Simulation summary

Gd(SeO4)Cl in C2/m, no. 12 was studied in r2SCAN shifted to the HSE06 gap, where its onset of direct absorption at 1 per μm equals 4.98 eV, its theoretical onset above band gap equals 0.36 eV, its onset of direct absorption at 10 per μm equals 5.97 eV, its direct absorption at 589 nm equals 0.00 per μm and its efficiency of an ideal solar cell 0.5 μm thick by direct absorption equals 0.0 %.